| Compound | Symmetry | Case | Theory | Work function Φ [eV] |
|---|---|---|---|---|
| μ-Ta6Ni7 | - | (10-14)-oriented surface | r2SCAN+rVV10 | 4.2 |
| TiMoAs2 | Pmc2_1 | (110)-oriented surface | DFT (r2SCAN) | 4.8 |
| LaCu2In2 | P4/nmm | (112)-oriented surface | r2SCAN+rVV10 | 4.0 |
| Ni3C | R-3c | (01-12) surface, no spin | DFT (r2SCAN) | 4.6 |